GGA-PBEsol run on Co2Ir3W in C2/m, under uniaxial strain of -2.25% in the [001] direction finished: longest distance from Ir to its first shell of neighbours = 2.731 Å, mean transverse strain = 0.825 %
GGA-PBEsol run on Ag2Mn3Ir in Pm, (001) in-plane biaxial strain of -3% finished: longest distance from Ir to its first shell of neighbours = 3.034 Å, strain normal to the (001) plane = 4.488 %